When SnSiO4 [No. 30] is calculated with DFT-r2SCAN (remark: doubtful: the cell and its end members may not have kept one structure), the E_mix (ref. SnO2 and SiO2, both Pbcn) is 103.0 meV atom⁻¹.